F substituting for O (site 2 of 2) in BaNi2V2O8 in R-3 (1 in 32) was studied in HSE06, where its cell length a equals 5.015 angstrom, its c lattice constant equals 23.07 angstrom, its mean distance between the dopant and the closest atom equals 1.929 angstrom and its volume change per atom equals 0.717 %.
Within LDA, the point defect Vac_Sc⁰ (site 2 of 3) in InSc5N6 in Pmmm, #47 (supercell size: 48 atoms) (remark: doubtful: the moment doesn't fit the electron count, so bands are partly filled on this k-mesh) is found to have a total spin magnetic moment of the cell of 0.609 Bohr magnetons and a highest spin magnetic moment among all atomic sites of 0.101 Bohr magnetons.